According to DFT (PBEsol), Rh2Ga2Ge (P-3m1) has a lowest optical phonon frequency at Γ (imaginary shown as negative) of 122.6 cm-1. According to r2SCAN meta-GGA, Cu3Ni3Sn2 (Fmmm) has a lowest optical phonon frequency at Γ (imaginary shown as negative) of 59.76 cm-1. At the optB88-vdW level, BaZnSi (P-6m2) shows a lowest optical phonon frequency at Γ (imaginary shown as negative) of 97.32 cm-1. According to PET-MAD-S 1.6 (machine-learned potential), NaBeP (P-6m2) has a lowest optical phonon frequency at Γ (imaginary shown as negative) of 160.7 cm-1. According to DFT (PBEsol), GaAl2P2As (I-4m2) (+4.5% strain applied along the [110] axis) has a lowest optical phonon frequency at Γ (imaginary shown as negative) of 92.10 cm-1, an average lattice thermal conductivity at 300 K of 35.43 W/m·K, an in-plane (⊥ c) lattice thermal conductivity at 300 K of 40.69 W/m·K and an average κL at 300 K (isotopically pure) of 36.14 W/m·K. At the PET-MAD-S 1.6 (machine-learned potential) level, HgZn4STe4 (R3m) (+1% strain applied along the [1-100] axis) shows a lowest optical phonon frequency at Γ (imaginary shown as negative) of 21.84 cm-1. At the DFT (PBEsol) level, CaCd2Zn2Te5 (Imm2) shows a lowest optical phonon frequency at Γ (imaginary shown as negative) of 14.07 cm-1. At the rVV10 level, HfZrSe3Te (P3m1) (-0.75% strain applied along the [1-100] axis) shows a lowest optical phonon frequency at Γ (imaginary shown as negative) of 22.12 cm-1.